First-principles data

- reaction Hf(N(CH3)2)2N* + H* → Hf(N(CH3)2)N* + HN(CH3)2* on Hf/N-terminated HfN(100): r2SCAN+rVV10//rev-vdW-DF2 (remark: this method puts whole depositions too far uphill; the program warned about an electronic state) reaction energy (each species adsorbed separately) 1.78 eV
- the reaction CH2CH2I* → CH2ICH* + H* on W(110): RPBE//rev-vdW-DF2 (remark: not checked against measurements) reaction energy (each species adsorbed separately) -0.26 eV
- dissociation of adsorbed Al(CH3CH(CH2)CH3)I into adsorbed Al(CH3CH(CH2)CH3) and adsorbed I on the Al-terminated Al3Ta(110) surface: optB88-vdW//rev-vdW-DF2 (remark: this method puts whole depositions too far uphill) reaction energy (each species adsorbed separately) 0.32 eV
- the reaction CCHCH(O)CHCCC* → CCHCH(O)CHCC* + C* on Ru(10-11): optB88-vdW//rev-vdW-DF2 (remark: not checked against measurements) reaction energy (each species adsorbed separately) -0.76 eV
- Si(111), with one H on each top Si atom, etch step (*Si)SiCl3 → *SiCl + SiCl2(g) (SiCl2 leaving; once the site has reacted with 2 HCl), 1.15 nm² cell: r2SCAN+rVV10 (remark: this method missed its lab check on desorption) reaction energy (to the separated products) 1.82 eV, desorption energy of the gaseous product 0.34 eV
- the reaction MoO2Cl2* + H* → MoO2Cl* + HCl* on Mo/N-terminated β-Mo2N(001): rev-vdW-DF2 (remark: this method puts whole depositions too far uphill) reaction energy (each species adsorbed separately) 2.33 eV
- *Ti(CH3)Cl2 → *Ti(CH3)Cl + *Cl on C54-TiSi2(111) (Si-terminated): optB88-vdW//rev-vdW-DF2 (remark: this method puts whole depositions too far uphill; a pose that displaces a surface atom is lower) reaction energy (each species adsorbed separately) 0.04 eV
- clean TiN(100) surface, reaction MoF6 → MoF6* (between the inhibitors) at a full inhibitor layer of butylphosphonic acid (bound by BuPO3H2 → PC4H10O3* + ½ H2; 5.6 per nm²), less one molecule per cell,, 1.78 nm² surface unit cell: r2SCAN+rVV10 (remark: not checked against measurements) reaction energy (from the separated reactants to the adsorbed products) -3.54 eV
- H-transfer step from adsorbed CH2C(CH)OH to the Ni(111) surface, CH2C(CH)OH* → CHC(CH)OH* + H*: RPBE//rev-vdW-DF2 (remark: not checked against measurements) reaction energy (each species adsorbed separately) -0.11 eV
- H-transfer step from adsorbed SiH3F to the Mo(111) surface, SiH3F* → SiH2F* + H*: r2SCAN+rVV10//rev-vdW-DF2 (remark: not checked against measurements) reaction energy (each species adsorbed separately) -1.82 eV
- (010)-oriented β-Ga2O3 with a hydroxylated surface, 5.8 terminal and 5.8 bridge-bonded OH per nm², reaction O-H* + ZrCl4 → O-ZrCl3* + HCl (first ligand exchange), surface cell area 1.37 nm²: HSE06-D3(BJ)//r2SCAN+rVV10 (remark: not checked against measurements; other bonds change too) reaction energy (from the separated reactants to the separated products) -1.59 eV, reaction energy (from the separated reactants to the adsorbed products, before desorption) -2.04 eV, desorption energy of the gaseous product 0.45 eV
- Rh(CO)2* decomposition to Rh(CO)* + CO* on an Si-terminated MnP-type RhSi(011) slab with axes labelled so that b < a < c: rev-vdW-DF2 (remark: this method puts whole depositions too far uphill) reaction energy (each species adsorbed separately) 0.56 eV
- the reaction CH3* → CH2* + H* on Co/Si-terminated CoSi(100): optB88-vdW//rev-vdW-DF2 (remark: not checked against measurements) reaction energy (each species adsorbed separately) 0.46 eV
- surface reaction CHNH2* → CHNH* + H* on the Si-terminated IrSi(011) surface (axes b < a < c): RPBE//rev-vdW-DF2 (remark: not checked against measurements) reaction energy (each species adsorbed separately) -0.34 eV
- methylated amorphous SiO2 with 2.8 Si-CH3/nm² and 1.4 OH/nm² (model of SiOCH), reaction butanal → C4H8O(CH3)* (in which the surface's Si-C bond parts, with what it took from the surface in brackets), 1.45 nm² surface unit cell: rev-vdW-DF2//r2SCAN+rVV10 (remark: not checked against measurements; one patch of a glass that a learned potential made; the slab may have a lower form) reaction energy (from the separated reactants to the adsorbed products) -1.52 eV
- the reaction Ti(CH3CH(CH2)CH3)Cl3* → Ti(CH3C(CH2)CH3)Cl3* + H* on Al-terminated Al3Ti(110): optB88-vdW//rev-vdW-DF2 (remark: this method puts whole depositions too far uphill) reaction energy (each species adsorbed separately) 0.45 eV
- Langmuir–Hinshelwood step cyclo[CCH(O)CH2CH2CCHCHCH](a) + O(a) → cyclo[C(O)CCHCHCHCCH2CH2](a) + OH(a) over Rh(211): RPBE//rev-vdW-DF2 (remark: not checked against measurements) reaction energy (each species adsorbed separately) -0.40 eV
- SiBCN glass (H atomic fraction 8%, model stoichiometry Si28B24N54C8H10), reaction B-N + HF → B-F + H-N of one molecule with one B-N bond, at one representative 1.51 Å bond, attacked B coordinated to 2 N and 1 C, leaving N coordinated to 1 B and 2 Si at 124° and 140° to that bond: r2SCAN+rVV10 (remark: this method missed its lab check on reaction energies; the glass is a bond-switching model; this glass's gap and easiest reactions may be those of defects; the attacked bond doesn't fully break) reaction energy (from the free gas and the empty glass, negative if favourable) -0.86 eV
- amorphous Si3N4 surface with 4.3 F/nm² and 4.3 NH/nm², etch step (*N)2SiF2 + HF(g) + H2O(g) → (*N)SiF3 + *NH + H2O(g) (HF breaking the Si-N back bond, with H2O as the proton's relay; once the site has reacted with 1 HF), at the Si atom initially bonded to two F (1.58, 1.58 Å) and two N (1.72, 1.74 Å), 1.72 Å bond cleaved, 1.16 nm² surface cell: RPBE//r2SCAN+rVV10 (remark: not checked against measurements; its edge-sharing tetrahedra may be unusually reactive; one patch of a glass that a learned potential made; one site of one small amorphous model; the surface is metastable, as it has a lower form) reaction energy (from the separated reactants to the separated products) -0.69 eV, reaction energy (from the separated reactants to the adsorbed products, before desorption) -0.84 eV
- reaction cyclo[CH2CH2CH2CHCH2CH2CHCH]* → cod* + H* on Al-terminated θ-CuAl2(001), cod: 1,5-cyclooctadiene: rev-vdW-DF2 (remark: not checked against measurements) reaction energy (each species adsorbed separately) 0.54 eV
- amorphous Si2N2O with 1.7 NH2, 3.4 OH and 3.4 NH per nm², reaction O-H* + PCl3 → O-PCl2* + HCl, 1.18 nm² cell: ωB97M-V//r2SCAN+rVV10 (remark: not checked against measurements; its edge-sharing tetrahedra may be unusually reactive; one patch of a glass that a learned potential made; the slab has a lower form) reaction energy (from the separated reactants to the separated products) -0.46 eV, reaction energy (from the separated reactants to the separated products, with the surface annealed) -0.57 eV
- the reaction CNH* → NH* + C* on Ni/Si-terminated NiSi(111): RPBE//rev-vdW-DF2 (remark: not checked against measurements; the surface itself rearranges) reaction energy (each species adsorbed separately) -0.38 eV
- a-SiO2 with OH:Si = 1:6 (Si36O75H6 cell), reaction Si-OH + HCl → Si-Cl + H2O of one molecule with one Si-OH bond, one representative site: d(Si–O) = 1.62 Å, ∠Si–O–H = 114°, attacked Si neighbors 4 O, leaving O neighbors 1 H + 1 Si: r2SCAN on r2SCAN+rVV10 geometries (remark: the same calculation in r2SCAN+rVV10 missed its lab check on reaction energies; the glass is a bond-switching model) reaction energy (from the free gas and the empty glass, with the by-product removed to the gas, negative if favourable) 0.41 eV
- reaction Ir(MeCp)(cod)* + O* → Ir(cyclo[C(CH2)CHCHCHCH])(cod)* + OH* on Ir(211), cod: 1,5-cyclooctadiene: rev-vdW-DF2 (remark: this method puts whole depositions too far uphill) reaction energy (each species adsorbed separately) -0.72 eV
- a-Al2O3 (7.2 OH/nm²), reaction C4H10O3P* + H* → C4H10 + HO3P* at a full inhibitor layer of butylphosphonic acid (bound by BuPO3H2 + OH* → PC4H10O3* + H2O; 5.4 per nm²), 1.11 nm² surface unit cell: rev-vdW-DF2//r2SCAN+rVV10 (remark: r2SCAN+rVV10 missed its lab check on layers' densities and losses; one patch of a glass that a learned potential made; other bonds change too; the slab has a lower form) reaction energy (to the adsorbed products) -1.11 eV, reaction energy (to the separated products) -1.01 eV, desorption energy of the gaseous product 0.10 eV
- Si0.5Ge0.5(100)-(2×1), with one H on each dimer atom, etch step (*Ge)SiH3 → *GeH + SiH2(g) (SiH2 leaving; once the site has reacted with 2 H2), at the Si that starts bonded to H at 1.48, H at 1.48, H at 1.49 and Ge at 2.39 Å, whose 1.48 Å bond breaks, whose 2.39 Å bond breaks, 1.22 nm² cell: HSE06-D3(BJ)//r2SCAN+rVV10 (remark: r2SCAN+rVV10 missed its lab check on desorption; may include the relief of strain in an etched pit; one random arrangement of the alloy) reaction energy (to the separated products) 3.02 eV
- SiH2F2* dissociation to SiH2F* + F* over the hexagonal MoSi2(10-11) surface with Si termination: optB88-vdW//rev-vdW-DF2 (remark: not checked against measurements; the surface itself rearranges; a pose with a barely broken bond is lower) reaction energy (each species adsorbed separately) -0.21 eV
- the reaction Al(iPr-amd)Cl* → Al(iPr-amd)* + Cl* on Al/Co-terminated CoAl(110), iPr-amd: N,N'-diisopropylacetamidinate: RPBE//rev-vdW-DF2 (remark: this method puts whole depositions too far uphill; the program warned about an electronic state) reaction energy (each species adsorbed separately) -0.06 eV
- bare tetragonal SrTiO3(001), SrO-ended, etch step Br2(g) → Br (on 1 O and 2 Sr) + Br (on 2 Sr) (Br2 breaking its Br-Br bond), 1.21 nm² cell: ωB97M-V//r2SCAN+rVV10 (remark: not checked against measurements) reaction energy (from the separated reactants to the product) -1.83 eV
- clean (111) surface of copper, reaction [C5HF6O2]* + Hf(NMe2)4 → NMe2* + [C5HF6O2]Hf(NMe2)3* (Hf(NMe2)4 = tetrakis(dimethylamido)hafnium) at a full inhibitor layer of hexafluoroacetylacetone (enol) (bound by Hhfac → C5HO2F6* + ½ H2; 2.7 per nm²), 1.48 nm² surface unit cell: rev-vdW-DF2//r2SCAN+rVV10 (remark: not checked against measurements; a surface atom is drawn up, over an unknown barrier) reaction energy (from the separated reactants to the adsorbed products) 0.19 eV
- cleavage of iodine from surface-bound SiI4, with SiI3 and I both staying adsorbed, on CoSi2(111) terminated by silicon: rev-vdW-DF2 (remark: not checked against measurements) reaction energy (each species adsorbed separately) -1.52 eV
- reaction Ni(dmap)* → Ni(CH3N(CH3)CH2C(CH3)O)* + H* on Ni-terminated δ-Ni2Si(100) (axes b < a < c), dmap: 1-dimethylamino-2-propoxide: r2SCAN+rVV10//rev-vdW-DF2 (remark: this method puts whole depositions too far uphill) reaction energy (each species adsorbed separately) 0.28 eV